Simulation summary

When substitutional vanadium on the Sn site in a sheet of TiSn2S6 (12.5% V) is calculated with r²SCAN, the total spin magnetic moment of the cell is 1 μB and the largest local spin magnetic moment μ_spin is 1.092 μB.
We ran HISS on the v_Hf (q = 0) defect in MgMnHfSe4 (Imma) (28-atom cell) and found that its total spin magnetic moment of the cell is 0.564 μB and its largest local spin magnetic moment μ_spin is 4.299 μB.
We ran HISS on the v_Te (q = 0) defect (next to 4 Sc) in CsSc3Cu2Te6 (C2/m) (36-atom cell) and found that its total spin magnetic moment of the cell is 2 μB and its largest local spin magnetic moment μ_spin is 0.169 μB.
We ran PBEsol on the F_O defect (4-fold site) in ScHf2NbO8 (C2) (1 in 16) and found that its total spin magnetic moment of the cell is 1 μB.
We ran r²SCAN on the In_Pb defect (site 1 of 2) in NaScPb2O6 (R3) (1 in 6) and found that its total spin magnetic moment of the cell is 1 μB and its largest local spin magnetic moment μ_spin is 0.305 μB.
We ran HISS on the Sc_Te defect in a sheet of Te2As2Se (1 in 24) and found that its total spin magnetic moment of the cell is 1 μB and its largest local spin magnetic moment μ_spin is 0.181 μB.
We ran PBEsol+SOC on the Cl_Se defect in Al2TeSe4 (I4/m) (1 in 16) and found that its total spin magnetic moment of the cell is 0.937 μB, its largest local spin magnetic moment μ_spin is 0.315 μB and its largest orbital moment magnitude on any atom is 0.033 μB.
We ran TASK on Ir substituting for Cu in ilmenite-type CuVO3 (R-3) (1 in 8) and found that its total spin magnetic moment of the cell is 2 μB and its largest local spin magnetic moment μ_spin is 1.002 μB.
We ran r²SCAN+rVV10 on the Va_O (q = 0) defect (site 3 of 5) in Ca2VMnO7 (Cm) (33-atom cell) and found that its total spin magnetic moment of the cell is 8 μB and its largest local spin magnetic moment μ_spin is 2.363 μB.
We ran mBEEF on the S_O defect (next to 3 Cr and 2 Mg) in CaTi2O4-type magnesium chromite (1 in 24) (remark: not the ground state) and found that its total spin magnetic moment of the cell is 36 μB and its largest local spin magnetic moment μ_spin is 2.940 μB.
When the Al_Co defect (site 3 of 3) in tricobalt tellurate (R3) (1 in 12) is calculated with HSE06 (remark: not the ground state), the total spin magnetic moment of the cell is 32.25 μB and the largest local spin magnetic moment μ_spin is 2.666 μB.
We ran r²SCAN on the Au_Cd defect (site 1 of 7) in Cd7HgSe7Te (P3m1) (1 in 21) (remark: doubtful) and found that its total spin magnetic moment of the cell is 0.426 μB and its largest local spin magnetic moment μ_spin is 0.059 μB.
We ran rVV10 on the Au_Pt defect (site 3 of 3) in Pt3SnSeS7 (Cm) (16.7% Au) (remark: doubtful) and found that its total spin magnetic moment of the cell is 0.486 μB and its largest local spin magnetic moment μ_spin is 0.100 μB.
We ran LDA on the v_In (q = 0) defect (site 2 of 4) in In4Ga3P6As (Imm2) (28-atom cell) (remark: doubtful) and found that its total spin magnetic moment of the cell is 0.448 μB and its largest local spin magnetic moment μ_spin is 0.111 μB.
We ran r²SCAN+rVV10 on the Sb_Mn defect in Na2MnGeO4 (Pc) (1 in 4) and found that its total spin magnetic moment of the cell is 16 μB and its largest local spin magnetic moment μ_spin is 4.188 μB.
When a neutral N interstitial in Ir2InO6 (P-31m) (27-atom cell) is calculated with HSEsol, the total spin magnetic moment of the cell is 6 μB and the largest local spin magnetic moment μ_spin is 0.784 μB.